Simulation summary

* S3 Se1 W2 in Cm, no. 8, (100) in-plane biaxial strain of +2%, no out-of-plane cell relaxation: PBE0 (remark: doubtful: it includes the strain energy of another functional's geometry) energy relative to the unstrained cell 7.664 meV/atom
* Ge1 Sn1 in Pmma, no. 51, strained +2.25% in shear between [100] and [010]: DFT (PBE) energy relative to the unstrained cell 0.959 meV/atom, shear stress 0.445 GPa